compound & case & theory & remark & ¹⁷O C_Q [MHz] & quadrupolar asymmetry parameter ηQ \\
\hline
amorphous InGaZnO4 (a-InGaZnO4) & O atom (neighbours Ga at 1.91 Å (which has 4 O), Zn at 2.09 Å (5 O), Zn at 2.12 Å (4 O), In at 2.17 Å (5 O); 2.63 Å from the defect) at an O vacancy holding one H (charge +1; as H on metal; the missing O was bonded to 2 In and 2 Zn; nearest metals In at 2.0 Å, Zn at 2.2 Å, Zn at 2.2 Å, In at 2.6 Å and Zn at 3.2 Å) & HSE06 on r2SCAN geometries & such values missed their lab check; a learned potential made the glass & 2.13 & 0.75 \\